Calculated properties

With r2SCAN meta-GGA, we obtain for Co4Fe3Ti [Pmmm, #47] a permittivity at 633 nm (ε1) of 6.0 and a permittivity at 633 nm (ε2) of 27.
With r2SCAN+rVV10 shifted to the HSE06 gap, we obtain for BaEuH2I2 [P4mm] an onset of direct absorption at 1 per μm of 3.11 eV, a calculated onset above band gap of 0.25 eV, an onset of direct absorption at 10 per μm of 3.99 eV, a direct absorption at 589 nm of 0.00 per μm and an efficiency of an ideal solar cell 0.5 μm thick by direct absorption of 3.8 %.